DFT results

Crystal; Symmetry; Theory; Remark; Result
RbLiO; P4/nmm; hybrid DFT (HSE06); doubtful; directionally averaged hole effective mass (harmonic mean) 2.312 m0
MgPb2S2Se; Immm; AM05; -; directionally averaged hole effective mass (harmonic mean) 0.233 m0
InGa6P7; R3m; DFT (r2SCAN); -; directionally averaged hole effective mass (harmonic mean) 0.336 m0
CaH2CdO2Cl2; P3m1; r2SCAN+D4; doubtful; directionally averaged hole effective mass (harmonic mean) 1.879 m0
Cs4AuBr2Cl; P2/m; DFT (PBEsol); doubtful; directionally averaged hole effective mass (harmonic mean) 1.445 m0
KRbHgTe; F-43m; DFT (r2SCAN); -; "directionally averaged hole effective mass (harmonic mean) 0.663 m0; median optical excitation energy 3.427 eV"
ordered HfAuIn0.75Ga0.25; P-43m; DFT (r2SCAN); -; "directionally averaged hole effective mass (harmonic mean) 0.511 m0; highest Gamma-point phonon wavenumber of the calculated cell 183.4 cm-1; mixing enthalpy with respect to F-43m HfAuIn and F-43m HfAuGa 8.794 meV/atom"
cadmium metaborate (CdB2O4); Cccm; SCAN+rVV10; doubtful; directionally averaged hole effective mass (harmonic mean) 1.692 m0
Be2Zn3CdSe2S2Te2; P1; hybrid DFT (HSE06); doubtful; directionally averaged hole effective mass (harmonic mean) 0.503 m0
ordered Sc0.5In0.25Al0.25N; P2/m; DFT (r2SCAN); doubtful; directionally averaged hole effective mass (harmonic mean) 0.488 m0
K4HClBr2; P2/m; DFT (PBEsol); doubtful; directionally averaged hole effective mass (harmonic mean) 4.808 m0
Pb2SrS3; P-3m1; DFT (PBEsol); -; directionally averaged hole effective mass (harmonic mean) 0.270 m0
SrCaHgP2; Cmc21; DFT (r2SCAN); -; directionally averaged hole effective mass (harmonic mean) 0.251 m0
RaSrBiAsO6; R3; DFT (r2SCAN); -; directionally averaged hole effective mass (harmonic mean) 0.841 m0
CdPbSeTe; P3m1; DFT (r2SCAN); -; directionally averaged hole effective mass (harmonic mean) 0.668 m0
TiSi3C4; P-4m2; GFN1-xTB (tight binding); -; "directionally averaged hole effective mass (harmonic mean) 1.222 m0; Hill shear modulus 85.66 GPa; E_VRH 222.6 GPa; C11 362.8 GPa; C12 75.36 GPa"